Q: What does r2SCAN give for a neutral interstitial H atom (H(i)) in triclinic Al7P3As4 in No. 1 (28-atom cell, from the pure elements)?
A: The defect formation energy is 2.0 eV.

Task: estimate the N12 result for Pt substituting for Pd in PdAu2Zn5 in C2/m (1 in 4) (remark: doubtful: it includes the strain energy of another functional's geometry).
Answer: energy of substitution -0.1 eV

Q: What does PBEsol give for orthorhombic Sr2CdSb2(100) in No. 36 (4.7 Å film)?
A: The surface energy σ is 0.7 J/m2.

Task: estimate the HSE12 result for tetragonal LaPdAuGe2(100) in No. 129 (8.8 Å film).
Answer: N(E) within ~0.2 eV of E_F 0.486 states/eV per atom

Task: estimate the HSE06 result for a neutral interstitial H atom (H(i)) in monoclinic MgZrTa2O8 in No. 3 (24-atom cell).
Answer: calculated largest E_g near the Fermi energy 5.407 eV and calculated HOMO-LUMO energy gap ΔE_HL 0.000 eV

Q: What does r2SCAN give for rhombohedral K2PbCr2O8 in No. 166?
A: The a is 5.697 Å and the lattice constant c is 20.87 Å.

Q: What does PBEsol give for Te on the S site (Te(S)) (next to 4 Ag and 2 Y) in monoclinic CaYAgS3 in No. 12 (1 in 18)?
A: The energy of substitution is 1.2 eV.

Task: estimate the SCAN+rVV10 result for the (010) facet of orthorhombic chromium disilicide (CrSi2) in No. 70 (9.5 Å film) (remark: doubtful: it includes the strain energy of another functional's geometry).
Answer: surface energy σ 2.1 J/m2

Task: estimate the r2SCAN+rVV10 result for vanadium on the Ti site in tetragonal TiPd2Zn in No. 139 (1 in 8) (remark: doubtful: the average over energy may be far from the value at the Fermi level itself, and can even change the other way).
Answer: N(E) within ~0.4 eV of E_F 0.501 states/eV per atom

Task: estimate the r2SCAN result for Au on the Cu site (Au(Cu)) in cubic SrCuGe in No. 198 (1 in 8) (remark: doubtful: the average over energy may be far from the value at the Fermi level itself, and can even change the other way).
Answer: N(E) within ~0.4 eV of E_F 0.446 states/eV per atom

Task: estimate the PBEsol result for rhombohedral Pt3Ni4(11-20) in No. 160 (4.0 Å film).
Answer: work function Φ 5.0 eV

Q: What does r2SCAN give for As on the Ni site (As(Ni)) in L12 trinickel silicide (1 in 24)?
A: The N(E) within ~0.4 eV of E_F is 0.569 states/eV per atom.

Task: estimate the MS-PBEl result for monoclinic IrSnTe4 in No. 12 (remark: doubtful: it includes the strain energy of another functional's geometry).
Answer: formation energy per atom -0.2 eV atom⁻¹

Task: estimate the mBEEF result for Ti on the Co site (Ti(Co)) in fluorite-type cobalt disilicide in No. 225 (1 in 8).
Answer: N(E) within ~0.4 eV of E_F 0.285 states/eV per atom

Task: estimate the PBEsol result for a neutral Ta vacancy in Ta3Mo5 in Im-3m (32-atom cell).
Answer: N(E) within ~0.4 eV of E_F 0.715 states/eV per atom

Task: estimate the CHGNet 0.3.0 (machine-learned potential) result for rhombohedral Ba3FeRuO8 in No. 160.
Answer: atomic volume 17 Å³/atom